Computed values

Formula; Space group; Case; Method; Remark; Result
monoclinic zirconium dioxide; P2₁/c, monoclinic; complex formed by a substitutional N impurity at the O site and a substitutional Sc impurity at the Zr site, charge -1, spin 1/2, on the O site with 4 Zr at a mean 2.21 Å, about C1 symmetry, nucleus: Sc with 6 O at 2.03 to 2.26 Å and 1 N at 2.56 Å, part of the defect, 2.56 Å from the atom with the most spin; r2SCAN on HSE06 geometries; "not checked against measurements; this charge is never the stable one"; nuclear quadrupole coupling constant of ⁴⁵Sc -13.1 MHz
Q³ α-cristobalite SiO₂(101) surface (4.9 SiOH nm⁻²); -; band of the bend of OH bonded to Ir and Si (one mode per cell) at the reacting site after the step O-H* + Ir(EtCp)(cod) → O-Ir(cod)* + EtCpH (cod = 1,5-cyclooctadiene), 1.6 nm² per periodic cell; DFT-PBEsol; "not checked against measurements; another conformer than in r2SCAN+rVV10; the product may have lower forms; rough, from few k-points"; IR band intensity per simulation cell (sum over both field directions parallel to the surface) 120 km/mol